Q: What does HSE12 give for MoTi₂Ge₆ (space group C222, orthorhombic)?
A: The calculated band gap Eg is 0.00 eV.

Task: estimate the optPBE-vdW result for Pb₆TeSe₃Br₄ (space group P1, triclinic) (remark: doubtful: it includes the strain energy of another functional's geometry).
Answer: E_mix (ref. Pb₃Te₂Br₂ and Pb₃Se₂Br₂, both C2/m) 4.267 meV/atom

Task: estimate the EV93 result for a WTa₂N₃(112̄0) slab (space group P6̄m2, hexagonal) (d_slab = 8.7 Å).
Answer: vacuum work function 4.11 eV

Task: estimate the HSE06 hybrid DFT result for Pb₃Sn₃O₈ (space group Pm, monoclinic).
Answer: strong-absorption onset (α = 10 μm⁻¹) 2.232 eV, optical reflectivity at a wavelength of 589 nm 21.95 %, n at 589 nm 2.730, k (589 nm) 0.280, n at 193 nm 2.337 and k (193 nm) 1.311

Task: estimate the DFT (PBEsol) result for Ba3SrMg4Ag4 (space group Amm2).
Answer: ΔEf -0.19 eV/atom

Task: estimate the r2SCAN+SOC result for lead substituting for gallium (Pb_Ga) in Ga₂Cu₂ScY (space group P3̄m1, trigonal) (1/12 substitution).
Answer: mean density of states in a window of roughly ±0.4 eV centred on EF 0.472 states/eV per atom

Q: What does TASK give for Nb8RuAl3C4 (space group Imm2)?
A: The mean density of states in a window of roughly ±0.4 eV centred on EF is 0.361 states/eV per atom.

Q: What does r2SCAN+rVV10 give for manganese substituting for germanium (Mn_Ge) in Ti₅Ge₃ (space group P6₃/mcm, hexagonal) (1/12 substitution)?
A: The mean density of states in a window of roughly ±0.4 eV centred on EF is 0.742 states/eV per atom.

Task: estimate the r2SCAN meta-GGA result for WSc₆Si₇ (space group P1̄, triclinic) (near configuration).
Answer: minimum distance between the two tungsten atoms 3.249 Å

Q: What does MS0 give for an AgZrHf(110) slab (space group P4/mmm, tetragonal) (d_slab = 9.0 Å) (remark: doubtful: it includes the strain energy of another functional's geometry)?
A: The surface energy σ is 1.90 J/m^2.

Task: estimate the r2SCAN meta-GGA result for CsRbSrSe2O8 (space group R3m) (remark: doubtful: the cell and its end members may not have kept one structure).
Answer: E_mix (ref. Rb₂SrSe₂O₈ and Cs₂SrSe₂O₈, both R3̄m) 4.116 meV/atom

Q: What does r2SCAN meta-GGA give for a HgLiKF₆(112̄0) slab (space group P312, trigonal) (d_slab = 8.1 Å)?
A: The surface energy σ is 0.22 J/m^2.

Task: estimate the HSE12 result for silicon substituting for ruthenium (Si_Ru) in L12 Ru₃Nb (space group Pm3̄m, cubic) (1/24 substitution).
Answer: mean density of states in a window of roughly ±0.4 eV centred on EF 0.729 states/eV per atom

Q: What does DFT (PBEsol) give for ordered In₀.₂₅Al₀.₇₅Sb₀.₂₅As₀.₇₅ (space group P1, triclinic)?
A: The ΔEf is -0.28 eV/atom.

Task: estimate the r2SCAN+rVV10 result for zinc substituting for copper (Zn_Cu) (site 2 of 2) in CuSr (space group P6₃/mmc, hexagonal) (1/16 substitution).
Answer: substitution energy -0.25 eV

Task: estimate the PBEsol+DMFT result for MnBaPF (space group P4/nmm, tetragonal).
Answer: largest persistent d-electron local moment in the paramagnet 4.646 μ_B and largest instantaneous d-shell magnetic moment 4.686 μ_B